Task: estimate the r2SCAN+rVV10 result for HfSb2SeS4 (No. 12) (spin polarisation off).
Answer: atomic volume 24 Å^3/atom